According to r²SCAN, WCr4Pt (F-43m) has a real part of the relative permittivity at 633 nm of 1.4 and an imaginary part of the dielectric constant at a wavelength of 633 nm of 39.